Q: What does HSE06 give for a magnesium-on-aluminum substitution adjacent to a gallium-on-aluminum substitution in α-aluminum oxide in R3̄c (charge 0, spin 1/2, about C1 symmetry, nucleus: Al with 6 O at 1.83 to 2.01 Å, 1.84 Å from the atom with the most spin)?
A: The quadrupole coupling constant CQ(²⁷Al) is 2.91 MHz, the asymmetry parameter of the electric-field-gradient (EFG) tensor is 0.79, the atomic spin population (Voronoi partitioning) is -0.008 electrons, the l = 0 projected spin population in the atom's PAW sphere is -0.003 electrons, the spin-up minus spin-down p occupation in the atom's PAW sphere is -0.005 electrons and the d-orbital spin population in the atom's PAW sphere is -0.002 electrons.

Q: What does r²SCAN on HSE06 geometries give for Ca on Al's site next to Y on Al's site in wurtzite AlN in P63mc (charge +1, spin 1, about Cs symmetry, nucleus: Al with 4 N at 1.85 to 1.90 Å, 1.9 Å from the atom with the most spin, mean of 2 alike)?
A: The quadrupole coupling constant CQ(²⁷Al) is 5.90 MHz and the atomic spin population (Voronoi partitioning) is -0.006 electrons.